According to HSE06-D3(BJ), the band of the Si-N stretch of NH2 bonded to Hf and Si (2 modes per cell) at the reacting site after the step N-H* + HfCl4 → N-HfCl3* + HCl on (101) facet of SiO₂ (α-cristobalite) terminated by NH₂ at an areal density of 4.9 nm⁻² (1.6 nm² cell) (remark: not checked against measurements; one of several forms of this termination; the product may have lower forms) has an infrared band strength per cell for out-of-plane polarisation of 47 km/mol.

According to GGA-PBEsol, the band of the Si-N stretch of NH bonded to C and Si (mixed with the rock of SiH2 bonded to N and O; one mode per cell) at the reacting site before the step O-H* + O-SiH2(NHtBu)* → (O)2SiH2* + tBuNH2 (earlier: SiH2(NHtBu)2 binds at O-H and loses NHtBu as tBuNH2) on amorphous InGaZnO₄ surface with 6.9 OH groups per nm² (1.2 nm² cell) (remark: not checked against measurements; one small patch, and a learned potential made the glass; rough, from few k-points) has a per-cell infrared absorption intensity summed over x and y in the surface plane of 4.9 km/mol.

At the GGA-PBEsol level, the band of the twist of NH2 bonded to Hf and Si (mixed with the rock of NH2 bonded to Hf and Si; one mode per cell) at the reacting site before the step N-Hf(NH2)(NEtMe)2* + NH3 → N-Hf(NH2)2(NEtMe)* + HNEtMe (earlier: Hf(NEtMe)4 binds at N-H and loses NEtMe as HNEtMe, then NH3 replaces the grafted group's NEtMe with NH2, releasing HNEtMe) on β-Si3N4(0001) with 6.0 NH2 and 6.0 NH per nm² (1.5 nm² cell) (remark: not checked against measurements) shows an infrared band strength per cell for out-of-plane polarisation of 1.0 km/mol.

At the r2SCAN+rVV10 level, the band of the Si-H stretch of SiH bonded to three Si (2 modes per cell) at the reacting site after the step Si-H* + Si(nPr)Cl3 → Si-Si(nPr)Cl2* + HCl on H-passivated Si(100)-2×1 surface made up of H–Si–Si–H dimers (1.2 nm² cell) (remark: not checked against measurements; the product may have lower forms) shows an infrared band strength per cell for out-of-plane polarisation of 19 km/mol.

At the r2SCAN+rVV10 level, the band of the Mo-F stretch of F bonded to Mo (one mode per cell) at the reacting site after the step O-H* + (O)2MoF4* → (O)3MoF3* + HF (earlier: MoF6 binds at O-H and loses F as HF, then the grafted group loses F as HF to another O-H) on hydroxylated α-Al₂O₃(0001) surface with 15.3 bridging OH groups per nm² (1.4 nm² cell) (remark: not checked against measurements; the product may have lower forms; less sure, as it couples to atoms that were held) shows an infrared band strength per cell for out-of-plane polarisation of 97 km/mol.

According to rev-vdW-DF2, the band of the bend of OH bonded to two Hf (the higher in wavenumber of 2 such; one mode per cell) at the reacting site before the step O-H* + GaEt3 → O-GaEt2* + C2H6 on hydroxylated monoclinic HfO2(-111), with 2.3 terminal OH and 2.3 bridging OH per nm² (1.3 nm² cell) (remark: not checked against measurements) has an infrared band strength per cell for out-of-plane polarisation of 0.2 km/mol.

At the rev-vdW-DF2 level, the band of the Ru-C stretch of C bonded to O and Ru (2 modes per cell) at the reacting site after the step W(CO)5* → W(CO)4* + CO* (earlier: W(CO)6 dissociates at its bond to CO) on clean Ru(0001) (1.0 nm² cell) (remark: not checked against measurements; the product may have lower forms) shows an infrared band strength per cell for out-of-plane polarisation of 2.3 km/mol.